DFT results

1. interstitial H in amorphous In-Ga-Zn oxide (In:Ga:Zn = 1:2:1), 171-atom sample no. 8: r2SCAN + transition-state theory (remark: a learned potential made the glass; not checked against measurements) kinetic isotope effect for diffusion, D_H/D_D, at 100 °C 1.2, kinetic isotope effect for diffusion, D_H/D_D, at 200 °C 1.2, kinetic isotope effect for diffusion, D_H/D_D, at 300 °C 1.3, kinetic isotope effect for diffusion, D_H/D_D, at 400 °C 1.3
2. interstitial H in amorphous In-Ga-Zn oxide (In:Ga:Zn = 4:2:3), 168-atom sample no. 3: r2SCAN + transition-state theory (remark: a learned potential made the glass; not checked against measurements) kinetic isotope effect for diffusion, D_H/D_D, at 100 °C 2.3, kinetic isotope effect for diffusion, D_H/D_D, at 200 °C 2.0, kinetic isotope effect for diffusion, D_H/D_D, at 300 °C 1.8
3. interstitial hydrogen in amorphous indium gallium zinc oxide (In:Ga:Zn = 3:1:1), 168-atom sample no. 7: r2SCAN + transition-state theory (remark: a learned potential made the glass; not checked against measurements) kinetic isotope effect for diffusion, D_H/D_D, at 100 °C 1.5, kinetic isotope effect for diffusion, D_H/D_D, at 200 °C 1.5, kinetic isotope effect for diffusion, D_H/D_D, at 300 °C 1.5, kinetic isotope effect for diffusion, D_H/D_D, at 400 °C 1.4